DFT (r2SCAN) gives Pd_Cu in a-Cu50Zr50 (mean over sites) (remark: not checked against measurements; a learned potential made the glass) a substitution energy with bulk Pd and bulk Cu as reference states of -0.91 eV.